First-principles data

Compound & Space group & Case & Functional & Remark & Result \\
\hline
orthorhombic Sc$_3$RuC$_4$ & Immm, #71 & relaxed using the r2SCAN functional, a the shortest axis and c the longest & DFT-HSE06 & the lattice has imaginary phonons at 295 K in one or more functionals & product of bulk resistivity and electron mean free path for current along a, with constant mean free path 18.3 ×10⁻¹⁶ Ω m²; b-axis ρ₀λ figure of merit in the constant-mean-free-path approximation 18.3 ×10⁻¹⁶ Ω m²; resistivity–mean free path product for transport along c, constant-λ approximation 110 ×10⁻¹⁶ Ω m²; resistivity scaling figure of merit ρλ (constant-λ approximation, from orientation-averaged σ) 25.3 ×10⁻¹⁶ Ω m² \\
amorphous InGaO_x (In/Ga = 2/1) & - & In atom (neighbours O at 2.04, 2.07, 2.16, 2.19 and 2.28 Å; nearest metal In at 3.07 Å; 2.52 Å from the defect) at an O vacancy (charge +1; the missing O was bonded to 2 In and 2 Ga; nearest metals Ga at 1.8 Å, In at 2.5 Å, Ga at 2.6 Å, In at 2.8 Å and Ga at 3.4 Å) & HSE06 on r2SCAN geometries & not checked against measurements; a learned potential made the glass; it may ionize in a larger cell; this method's Ga and In couplings were 30 to 70% too small in two measured radicals; the isotropic part lacks core polarization; this form is never the stable one in HSE06 & ¹¹⁵In isotropic hyperfine coupling constant 231 MHz; weakest principal hyperfine coupling to the indium-115 nucleus 216 MHz; ¹¹⁵In A-tensor principal value (middle by absolute value) 219 MHz; A$_{max}$(¹¹⁵In) (hyperfine principal value of largest magnitude) 259 MHz \\
clean (0001) surface of cobalt & - & reaction Ta(NMe2)5 → Ta(NMe2)4* + NMe2* (Ta(NMe2)5 = pentakis(dimethylamido)tantalum), 0.84 nm² supercell & RPBE//r2SCAN+rVV10 & not checked against measurements & reaction energy with the products still adsorbed and the surface annealed, referenced to the separated reactants 1.75 eV \\
w-Al$_{0.67}$Sc$_{0.33}$N:(Ti,C) with Ti substituting 4.17% of cations and C substituting 4.17% of anions & - & cell relaxed to zero stress, single Al$_{30}$Sc$_{16}$Ti$_2$C$_2$N$_{46}$ SQS, all units switched together via the layered hexagonal phase & r2SCAN+rVV10 & not checked against measurements & activation barrier for ferroelectric switching 71.9 meV per formula unit; energy of the polarization-reversed state with respect to the starting state, for a fixed dopant arrangement 9.2 meV per formula unit; ½ΔP on switching, c-axis component 105.3 μC/cm2 \\
interstitial C at the coincidence interface of Si-terminated CoSi2(111) with β-Si3N4(0001) & - & one solute atom per 0.49 nm², matched at 4:1 surface cells, rotated by 0°, Si3N4 strained by -1.2% and -1.2% & RPBE & the same calculation in r2SCAN missed its lab check; an idealized interface, with no sites tried inside the Si3N4; the fracture surfaces are metastable & ΔW$_{sep}$ per solute atom (Rice-Wang), solute on the CoSi$_2$ fracture surface, negative for embrittlement 0.21 eV \\
beta-Ga$_2$O$_3$ & C2/m, #12 & Ag dopant on a Ga site (AgGa), on Ga bonded to 6 O at 2.00 Å on average, magnetization 1 μB per cell at charge +1 and 2 μB per cell at charge 0 & HISS & this method missed its lab check & (+1/0) donor level above the valence band 1.36 eV; (+1/0) donor level below the conduction band 4.03 eV \\
W & - & Ge–vacancy defect pair (GeW–VW), at the global minimum of its migration energy profile & DFT-PBEsol & this method missed its lab check & Ω$_{rel}$ -6.7 Å³ \\
low-density non-crystalline InGaZnO$_4$ (mass density 5.24 g/cm³) & - & metal with a share of the trapped electrons at an O vacancy (charge 0) & LAK ΔSCF on r2SCAN geometries & not checked against measurements; a learned potential made the glass; some sites aren't minima in HSE06; some sites include a lasting rearrangement of the glass & mean Ga 2p core-level binding-energy shift over 24 Ga sites (relative to the Ga mean in the defect-free film) -0.34 eV; minimum Ga 2p core-level binding-energy shift over 24 Ga sites (relative to the Ga mean in the defect-free film) -0.69 eV; Ga 2p BE shift vs. the defect-free film's Ga mean (highest of 24 sites occupied by Ga) 0.14 eV; 1σ scatter in ΔE$_B$(Ga 2p) over 24 sites where the atom is Ga 0.24 eV; mean Zn 2p core-level binding-energy shift over 15 Zn sites (relative to the Zn mean in the defect-free film) 0.11 eV; minimum Zn 2p core-level binding-energy shift over 15 Zn sites (relative to the Zn mean in the defect-free film) -0.55 eV \\
Sn on Ga's site in free-standing monolayer GaS & - & - & dielectric-dependent range-separated hybrid r2SCAN & - & thermodynamically stable charge state with the Fermi level at mid-gap 1 e; stable charge state, max. 1 e; most negative thermodynamically stable charge -1 e \\
B20 PdAl & - & - & DFT-HSE06 & not checked against measurements & ballistic-limit conductance per cross-sectional area, current crossing the (001) plane 0.414 ×10¹⁵ S/m²; ballistic-limit conductance per cross-sectional area, current crossing the (110) plane 0.402 ×10¹⁵ S/m²; ballistic-limit conductance per cross-sectional area, current crossing the (111) plane 0.417 ×10¹⁵ S/m²; average Sharvin conductance per unit area over all plane orientations 0.412 ×10¹⁵ S/m² \\
c-BAs & - & Sb dopant on a B site (SbB), defect conc. 1E20/cm³, charge 0 & HSE06 (partly with r2SCAN force constants) + T-matrix and Boltzmann transport & the same calculation in r2SCAN missed its lab check; rough, as its electronic state depends on the k-points; rough, as an atom is too loosely held to be harmonic; the force constants are rough & average phonon-defect scattering rate at 1.5 THz due to force-constant changes only 400 ns⁻¹; average phonon-defect scattering rate at 2 THz due to force-constant changes only 17 ns⁻¹; average phonon-defect scattering rate at 3 THz due to force-constant changes only 79 ns⁻¹; average phonon-defect scattering rate at 4 THz due to force-constant changes only 66 ns⁻¹; average phonon-defect scattering rate at 6 THz due to force-constant changes only 71 ns⁻¹; average phonon-defect scattering rate at 8 THz due to force-constant changes only 67 ns⁻¹ \\
amorphous indium gallium zinc oxide with an atomic ratio of In:Ga:Zn = 3:1:2 & - & O atom (bonded to 3 In; 3.39 Å from the defect) at an O vacancy holding one H (charge -1; as H on metal; the missing O was bonded to 4 In; nearest metals In at 1.9 Å, In at 2.0 Å, In at 2.3 Å, In at 2.3 Å and Ga at 3.5 Å) & LAK on r2SCAN geometries & such values missed their lab check; a learned potential made the glass; metals trap two of the electrons, and in HSE06 such forms are almost never as stable as charge +1 & C_Q(¹⁷O) 5.41 MHz \\
wurtzite Ga0.75Sc0.25N with Gd on 12.5% of the cation sites & - & stress-free, one quasi-random Ga30Sc12Gd6N48 cell & DFT-HSE06 & this method missed its lab check; 4f levels left out & calculated energy band gap (counting any defect levels) 3.37 eV \\
the gas-phase reaction Si(CH3)2(N(CH3)2)2 + Si(CH3)(OSiH3)3 → Si(CH3)3(N(CH3)2) + Si(OSiH3)3(N(CH3)2) & - & second reactant: a molecular model of a methyl; surface modeled: a low-k organosilicate & ωB97X-D3(BJ) & - & ΔS of reaction at 1 bar and 298 K 20.4 J/(mol K); ZPE contribution to the enthalpy of reaction -0.9 kJ mol⁻¹ \\
reaction of adsorbed PtF$_2$ with adsorbed H to give adsorbed PtF and HF on silicon-terminated PtSi(011) (lattice constants b < a < c) & - & - & harmonic transition-state theory on optB88-vdW//rev-vdW-DF2 & the same calculation in rev-vdW-DF2 missed its lab check on barriers; a lower minimum lies just before the saddle; only an estimate, as no saddle converged; further bonds break past the saddle & log₁₀(k$_1$/s⁻¹), forward step, per site with θ = 1 for each adsorbed reactant, T = 200 °C 3.0; log₁₀(k$_1$/s⁻¹), forward step, per site with θ = 1 for each adsorbed reactant, T = 300 °C 4.7; log₁₀(k$_1$/s⁻¹), forward step, per site with θ = 1 for each adsorbed reactant, T = 400 °C 6.0 \\
($\bar{1}$11)-oriented monoclinic HfO$_2$ after surface hydroxylation (2.3 × 10¹⁴ terminal and 2.3 × 10¹⁴ bridging OH groups/cm²) & - & Ti atom (in Cl3Ti; bonded to 3 Cl, and to 2 O of the surface) of the adsorbed product of the step O-H* + TiCl4 → O-TiCl3* + HCl, adsorbate coverage of 0.76 per nm² & r2SCAN on r2SCAN+rVV10 geometries & the product may have lower forms & ground-state partial charge on Ti from Bader analysis 2.11 e \\